According to rMS-RPBEl, Ge2 La1 Pt1 [Cmcm] has a calculated E_g of 0.00 eV. According to LDA, ScAgHfSe4 [Imma] (remark: doubtful: it includes the strain energy of another functional's geometry) has a formation energy of -1.17 eV atom⁻¹. According to PET-MAD-S 1.6 (machine-learned potential), Mg3 Pd4 Sn2 [P-3m1] (remark: without LO-TO splitting) has a highest optical phonon frequency at Γ of 284 cm⁻¹. According to PBEsol, Cl5 Ga1 Na4 [C2/m] (-1% biaxial strain in the (001) plane) has a hole effective mass (harmonic mean over directions) of 2.030 m₀, a strain energy per atom of 0.953 meV/atom and an average in-plane stress (σ_xx + σ_yy)/2 (tensile > 0) of -0.490 GPa.